{"compound": "CdSnS2", "space_group": "P4/mmm", "system": "In substituting for Sn, 1 in 8", "method": "HSE12", "density of states within about 0.4 eV of the Fermi level [states/eV per atom]": 0.111}
{"compound": "cubic perovskite SrFeO3", "space_group": "Pm-3m", "system": "Rh substituting for Sr, 1 in 7", "method": "GGA-PBEsol", "density of states within about 0.4 eV of the Fermi level [states/eV per atom]": 0.305, "spin polarisation near the Fermi level [%]": -34.72, "net spin moment of the cell [μB]": 23, "largest spin moment on one atom [μB]": 2.683}
{"compound": "Sr2Pd2In3", "space_group": "C2/m", "system": "(001) surface, 13.9 Å film", "method": "r²SCAN+D3(BJ)-ATM", "surface energy [J/m2]": 1.0}
{"compound": "CdHg3S4", "space_group": "I-42m", "system": "In substituting for Cd, 1 in 4", "method": "HSE", "calculated widest gap near the Fermi level [eV]": 0.638, "calculated gap between filled and empty levels [eV]": 0.000}
{"compound": "TiIrZn2(110) slab", "space_group": "F-43m", "system": "film 8.6 angstroms in thickness", "method": "optB88-vdW", "remark": "doubtful: the cells may differ in a second way, such as a distortion that only some of them made, so their differences needn't come from the stated change", "work function [eV]": 4.5}
{"compound": "CaYAuSn(110) slab", "space_group": "F-43m", "system": "film 10.3 angstroms in thickness", "method": "GGA-PBEsol", "surface energy [J/m2]": 0.8}
{"compound": "Rh5Zn4Si(110) slab", "space_group": "P4/mmm", "system": "film 6.2 angstroms in thickness", "method": "r²SCAN+SOC", "work function [eV]": 4.9}
{"compound": "BaAu2VSe4(010) slab", "space_group": "I222", "system": "film 7.8 angstroms in thickness", "method": "HSE", "net moment [μB/atom]": 0.1}
{"compound": "Yb7Au3", "space_group": "P63mc", "system": "Ca on the Yb site (CaYb) (site 1 of 3), sublattice concentration 1/28", "method": "r²SCAN", "remark": "doubtful", "density of states within about 0.4 eV of the Fermi level [states/eV per atom]": 6.349}
{"compound": "TiTaPtS6", "space_group": "P1", "method": "rev-vdW-DF2", "remark": "doubtful: it relaxed to a cell whose proportions differ from the given one's by over 8%", "density of states within about 0.4 eV of the Fermi level [states/eV per atom]": 0.419}
{"compound": "MgLa2Sn8", "space_group": "P4/mmm", "method": "HSE", "density of states within about 0.4 eV of the Fermi level [states/eV per atom]": 0.459}
{"compound": "AgCdGaTe3(010) slab", "space_group": "Cm", "system": "film 4.4 angstroms in thickness", "method": "rMS-RPBEl", "remark": "doubtful: it includes the strain energy of another functional's geometry", "surface energy [J/m2]": 0.1}
{"compound": "Ga3Al5P5As3", "space_group": "Cm", "system": "neutral vacancy on the P sublattice (VP) (site 4 of 5), 32-atom host supercell", "method": "PBEsol+D3(BJ)", "remark": "doubtful: the moment doesn't fit the electron count, so bands are partly filled on this k-mesh", "net spin moment of the cell [μB]": 0.775, "largest spin moment on one atom [μB]": 0.059}
{"compound": "Zn3In", "system": "thin film exposing the (001) face, roughly 8 angstroms thick", "method": "HSE12s", "calculated band gap [eV]": 0.0}
{"compound": "Ti8In2C3N3", "space_group": "P-3m1", "method": "r²SCAN+SOC", "density of states within about 0.4 eV of the Fermi level [states/eV per atom]": 0.331}
{"compound": "L12 Fe3Ge", "system": "Be on the Fe site (BeFe), sublattice concentration 1/24", "method": "MACE-MPA-0 (machine-learned potential)", "substitution energy [eV]": 0.0}